DFT results

r2SCAN+rVV10 gives a surface Pd atom (bonded to 9 Pd, and to N of the adsorbate; 0.3 Å above the adsorbate-free surface's top heavy atom; one of 3 alike) beside intact adsorbed HfCp(NMe2)3 on clean Pd(111) surface (coverage 0.95 per nm²) a minimum bond distance r_min(Pd–Pd) of 2.76 angstrom, a max. Pd-Pd bond distance of 2.94 angstrom and a substrate–adsorbate bond distance d(Pd–N) of 2.18 angstrom.